According to DFT-r2SCAN, the Ca-Pt-Sn compound CaPtSn (P-62m) has a L* of 79, an a* of -6, a CIELAB yellow-blue coordinate b* of 8 and a chroma C* of 10.

At the r²SCAN+rVV10 level, Y5Si2Sb2 (Cmce) shows a L* of 72, an a* of 1, a CIELAB yellow-blue coordinate b* of 7 and a chroma C* of 7.

At the DFT-r2SCAN level, the Y-Pd-Ga compound Y2PdGa7 (P4mm) shows a L* of 84, an a* of 0.00, a CIELAB yellow-blue coordinate b* of 2 and a chroma C* of 2.

According to DFT-r2SCAN, the Sr-Ca-Ag compound SrCa2Ag4 (Immm) has a L* of 87, an a* of -2, a CIELAB yellow-blue coordinate b* of 2 and a chroma C* of 3.

At the DFT-r2SCAN level, SrCa2GeO (P4/mmm) shows a L* of 65, an a* of 1, a CIELAB yellow-blue coordinate b* of -2 and a chroma C* of 2.

At the DFT-r2SCAN level, Y3ZnAl2 (P-3m1) shows a L* of 81, an a* of 0.00, a CIELAB yellow-blue coordinate b* of 1 and a chroma C* of 1.

At the DFT-r2SCAN level, TiNbSb (titanium niobium antimonide) (Pnma) shows a L* of 78, an a* of 1, a CIELAB yellow-blue coordinate b* of 2 and a chroma C* of 2.

At the DFT-r2SCAN level, the Li-Sc-Pd-In compound LiScPdIn (F-43m) shows a L* of 72, an a* of 7, a CIELAB yellow-blue coordinate b* of -1 and a chroma C* of 7.

At the DFT-r2SCAN level, the Hf-Ta-Al compound HfTaAl6 (P4/mmm) shows a L* of 77, an a* of 0.00, a CIELAB yellow-blue coordinate b* of -5 and a chroma C* of 5.

According to DFT-r2SCAN, the Mo-Cr compound MoCr (Pm-3m) has a L* of 82, an a* of -1, a CIELAB yellow-blue coordinate b* of 2 and a chroma C* of 2.

At the DFT-r2SCAN level, the La-Zn-In compound La2Zn5In (Cmcm) shows a L* of 80, an a* of 0.00, a CIELAB yellow-blue coordinate b* of -1 and a chroma C* of 1.

At the DFT-r2SCAN level, Ti4IrS8 (titanium iridium sulfide) (C2/m) shows a L* of 66, an a* of 0.00, a CIELAB yellow-blue coordinate b* of 0.00 and a chroma C* of 0.00.

At the DFT-r2SCAN level, the Mg-Pd-Au compound Mg2Pd3Au4 (C2/m) shows a L* of 80, an a* of 2, a CIELAB yellow-blue coordinate b* of 5 and a chroma C* of 5.

At the DFT-r2SCAN level, Zr10In3Sb3 (zirconium indium antimonide) (P-62m) shows a L* of 78, an a* of -5, a CIELAB yellow-blue coordinate b* of 10 and a chroma C* of 11.

According to DFT-r2SCAN, the Fe-Co-Ga compound Fe3Co3Ga2 (Pmmm) has a L* of 79, an a* of 0.00, a CIELAB yellow-blue coordinate b* of 4 and a chroma C* of 4.

According to DFT-r2SCAN, the Ba-Au-Ga-Sn compound Ba2Au3Ga4Sn (P-4m2) has a L* of 80, an a* of 1, a CIELAB yellow-blue coordinate b* of 6 and a chroma C* of 6.